First-principles data

orthorhombic strontium magnesium silicide (SrMgSi) (Pnma); r2SCAN; E_f: -0.5 eV per atom
orthorhombic yttrium rhodium germanide (YRh4Ge2) (Pnma), (103) face; r2SCAN; E_vac − EF: 3.9 eV